Cs3Cu2Br5 in Pnma by r2SCAN+rVV10 → C44 4.8 GPa, C55 6.9 GPa, C66 6.2 GPa
monoclinic Mg6Pt5Zn in P2/m by r²SCAN → lightness in the CIE L*a*b* color space 85, CIELAB a* 0.00, CIE 1976 b* coordinate 3, chroma C* 3